* 2-atom Co cluster on TiN(111) capped by 1 ML F occupying the N sites of the following layer, lowest-energy flat-lying configuration: r²SCAN+rVV10 (remark: an idealized termination) shortest Co-Co distance in the cluster 2.14 angstrom, minimum distance to surface F atoms 2.11 angstrom, overall charge state of the cluster from Bader charge analysis 0.52 e, Hirshfeld-partitioned net spin moment on the supported cluster 4.5 μ_B, cluster–support adhesion energy, E_adh (gas-phase cluster fixed in the adsorbed geometry as reference, positive for binding) 0.58 eV